Calculations on the gas-phase protolysis Sc(acac)3 + HI → Sc(acac)2I + Hacac (Hacac: acetylacetone (enol), acac: acetylacetonate) with ωB97X-D3(BJ) yield a bond length r(Sc–O) (reactant 1, reacting bond) of 2.09 Å, a Mayer's bond order for the reacting scandium-oxygen bond in the first-listed reactant of 0.92, a Sc Hirshfeld charge (first reactant) of 0.54 e, a length of the reacting H–I bond in the second reactant of 1.61 Å and a Mayer bond order of the reacting H-I bond in the second reactant of 0.99.